Computed values

* PuAm4O10 (No. 139): r²SCAN total DOS at the Fermi energy calculated with SOC 0.76 per eV per atom
* Sc4Pd2AuZn (No. 166): r²SCAN total DOS at the Fermi energy calculated with SOC 0.65 per eV per atom
* Sr2PdAu4Ge3 (No. 115): r²SCAN total DOS at the Fermi energy calculated with SOC 0.43 per eV per atom
* Mg4Au2Ga (No. 166): r²SCAN total DOS at the Fermi energy calculated with SOC 0.31 per eV per atom
* Ca2Ir2ZnSn3 (No. 8): r²SCAN total DOS at the Fermi energy calculated with SOC 0.41 per eV per atom
* La4Bi2PN2 (C2/m): r2SCAN+rVV10 total DOS at the Fermi energy calculated with SOC 0.23 per eV per atom
* Ti3Pt2In3 (No. 189): r²SCAN total DOS at the Fermi energy calculated with SOC 0.34 per eV per atom
* In2Bi (No. 71): r2SCAN+rVV10 total DOS at the Fermi energy calculated with SOC 0.51 per eV per atom
* SrCaMg2Sn2 (P3m1): r²SCAN total DOS at the Fermi energy calculated with SOC 0.08 per eV per atom
* Hf3V8W (P3m1): r²SCAN total DOS at the Fermi energy calculated with SOC 1.39 per eV per atom, binding energy per atom relative to free atoms (SOC included) 5.22 eV per atom
* Ca3Pt2Ga4 (No. 12): r²SCAN total DOS at the Fermi energy calculated with SOC 0.49 per eV per atom
* LaIrSb2 (Cmmm): r2SCAN+rVV10 total DOS at the Fermi energy calculated with SOC 0.12 per eV per atom
* CaPtCuGa2 (I-4m2): r²SCAN total DOS at the Fermi energy calculated with SOC 0.46 per eV per atom
* NiRh2Ir9 (No. 123): r²SCAN total DOS at the Fermi energy calculated with SOC 0.98 per eV per atom, binding energy per atom relative to free atoms (SOC included) 6.04 eV per atom
* Sc2Ti2Sb2N (No. 139): r²SCAN total DOS at the Fermi energy calculated with SOC 0.48 per eV per atom
* Sc5Sn3Se (P63/mcm): r²SCAN total DOS at the Fermi energy calculated with SOC 0.63 per eV per atom
* NiPt (No. 26): r²SCAN total DOS at the Fermi energy calculated with SOC 1.09 per eV per atom, binding energy per atom relative to free atoms (SOC included) 4.94 eV per atom
* HfCu2Au2 (No. 166): r²SCAN total DOS at the Fermi energy calculated with SOC 0.46 per eV per atom
* Sr2Pt4Ge3P (No. 115): r²SCAN total DOS at the Fermi energy calculated with SOC 0.46 per eV per atom
* Dy2Ni2Sn (No. 127): r²SCAN total DOS at the Fermi energy calculated with SOC 0.55 per eV per atom
* HgMnGeS3 (Cmcm): r²SCAN total DOS at the Fermi energy calculated with SOC 0.17 per eV per atom
* PbAcAg2F8 (P-1): r²SCAN total DOS at the Fermi energy calculated with SOC 0.70 per eV per atom
* EuAcMg2 (P4/mmm): r²SCAN total DOS at the Fermi energy calculated with SOC 0.73 per eV per atom
* Cu2IrGa (No. 123): r²SCAN total DOS at the Fermi energy calculated with SOC 0.25 per eV per atom